Computed values

compound & system & method & remark & result \\
\hline
gaseous MoI⁺ & quintet, cation of: molybdenum monoiodide & ωB97X-D3(BJ) & - & distance between Mo and I 2.491 Å \\
In-Ga-Zn oxide (amorphous, 5:1:3 metal atomic ratio) & O atom (neighbours In at 2.07 Å (which has 5 O), In at 2.09 Å (6 O), In at 2.20 Å (6 O); 3.6 Å from the defect) at an O vacancy (charge 0; the missing O was bonded to 2 In, 1 Ga and 1 Zn; nearest metals In at 1.6 Å, In at 2.0 Å, Zn at 2.5 Å, Ga at 2.8 Å and Zn at 3.6 Å) & r2SCAN meta-GGA & such values missed their lab check; a learned potential made the glass & C_Q (e²qQ/h) of ¹⁷O 3.20 MHz; asymmetry parameter of the nuclear quadrupole interaction 0.58 \\
isolated neutral P–Re atom pair & lowest electronic state found, spin-unrestricted & scalar-relativistic r2SCAN & spin-contaminated, so the true ground state's may differ & number of unpaired electrons (n$_{α}$ − n$_{β}$) at r = 1.4 Å 0.00; number of unpaired electrons (n$_{α}$ − n$_{β}$) at r = 1.5 Å 0.00; number of unpaired electrons (n$_{α}$ − n$_{β}$) at r = 1.6 Å 0.00; number of unpaired electrons (n$_{α}$ − n$_{β}$) at r = 1.8 Å 0.00; number of unpaired electrons (n$_{α}$ − n$_{β}$) at r = 2 Å 2 \\
AlHF$_{2}$_ads on rhodium (111) & - & rev-vdW-DF2 & this method missed its lab check on binding energies; a bond is so stretched that an adsorbate may be little more than its pieces & harmonic free energy of adsorption at 10 Pa and 200 °C -1.13 eV; harmonic free energy of adsorption at 10 Pa and 300 °C -0.89 eV; harmonic free energy of adsorption at 10 Pa and 400 °C -0.65 eV \\
electron-induced loss of a singly charged hydrogen cation from gas-phase AlH$_{2}$(PH$_{3}$) leaving neutral AlH(PH$_{3}$) and 2 free electrons & - & PBE0-D3(BJ)//ωB97X-D3(BJ) & not checked against measurements & 0 K thermochemical limit for the reaction 16.06 eV \\
(100) silicon with a 2×1 dimer reconstruction and every dimer atom singly F-terminated & etch step (*Si)2(*SiF)CF + HF(g) → (*Si)(*SiF)CHF + *SiF (HF breaking the C-Si back bond; C in place of the reacting Si atom), 1.18 nm² cell & r2SCAN+rVV10 & - & zero-point vibrational energy (ZPVE) correction to the barrier height from the adsorbed state -0.12 eV; zero-point energy correction to the TS energy with respect to the isolated reactants -0.05 eV; ΔZPE_ads (before reaction) 0.06 eV; ZPE correction to the reaction energy (separated reactants → product) 0.14 eV \\
C40 TaSi$_{2}$ & (10-10) top surface, current along [-12-10], single crystal with fully diffuse surfaces & r2SCAN + a Boltzmann size-effect model & not checked against measurements; its bulk resistivity comes from a calculation that missed its lab check & resistivity of a 5 nm wide square wire at 295 K 64.7 μΩ-cm; resistivity of a 10 nm wide square wire at 295 K 51.5 μΩ-cm; resistivity of a 20 nm wide square wire at 295 K 44.4 μΩ-cm \\
Al vacancy on Al/Nb-terminated D022 Al3Nb(112) & ideal cut & RPBE + transition-state theory with r2SCAN vibrations & the same calculation in r2SCAN missed its lab check on pure metals' adatoms; its lowest form is Nb vacancy plus Nb on Al's site & log10 D$_{defect}$ (cm²/s) at 300 °C, ⊥ [11$\bar{1}$] -12.5; log10 surface mass diffusivity δD [cm³/s], stoichiometric crystal, across [11$\bar{1}$], 100 °C -43.6; log10 surface mass diffusivity δD [cm³/s], stoichiometric crystal, across [11$\bar{1}$], 300 °C -31.5; log10 surface mass diffusivity δD [cm³/s], stoichiometric crystal, across [11$\bar{1}$], 400 °C -28.1 \\
TiBr$_{2}$ on Si-terminated C54-TiSi$_{2}$(111) & - & r2SCAN+rVV10//rev-vdW-DF2 & the same calculation in rev-vdW-DF2 missed its lab check & formation energy with Ti(s), HBr(g) and H$_{2}$(g) as reference states -3.98 eV \\
In-Ga-Zn oxide (amorphous, 3:1:1 metal atomic ratio) & O atom (bonded to 4 In; 3.22 Å from the defect) at an O vacancy (charge 0; the missing O was bonded to 1 In and 3 Zn; nearest metals In at 1.2 Å, Zn at 2.0 Å, Zn at 2.4 Å, Zn at 2.8 Å and Zn at 3.3 Å) & LAK on r2SCAN geometries & such values missed their lab check; a learned potential made the glass & C_Q (e²qQ/h) of ¹⁷O -1.51 MHz \\
the reaction cyclo[C(CCH)CCHCHCHCH]* → cyclo[C(C)CCHCHCHCH]* + CH* on Mo(110) & - & r2SCAN+rVV10//rev-vdW-DF2 & not checked against measurements & ΔE$_{r}$ (each adsorbed species calculated separately) -0.11 eV \\
silanol-terminated SiO$_{2}$ (α-cristobalite, (101) face) with 4.9 single ≡Si–OH sites per nm² & surface O atom (bonded to H and Si, and to Hf of the adsorbate; donating an H bond to O; level with the adsorbate-free surface's top heavy atom) beside the adsorbed product of the step O-H* + HfCl4 → O-HfCl3* + HCl, coverage 0.61 per nm² & r2SCAN+rVV10 & the product may have lower forms & O-H bond distance 0.98 Å; O-Si bond distance 1.67 Å; O–Hf bond length to the adsorbate 2.35 Å; H···O distance of the donated hydrogen bond 2.13 Å \\